Computed values

| Compound | Space group | Theory | Compression modulus [GPa] |
|---|---|---|---|
| V2MoFe | Fm-3m | GGA-PBEsol | 249 |
| Ga6NP5 | Pmm2 | PET-OMat-S (machine-learned potential) | 81 |
| Mg4PtCu | I422 | PET-MAD-S 1.6 (machine-learned potential) | 64 |
| RbKNaP | F-43m | MACE-MPA-0 (machine-learned potential) | 22 |